{"compound": "elementary step CH2OH* → HCHO* + H* on the Al-terminated (110) surface of γ-TiAl", "method": "rev-vdW-DF2", "remark": "this method missed its lab check", "activation barrier from the adsorbed reactant [eV]": 0.51}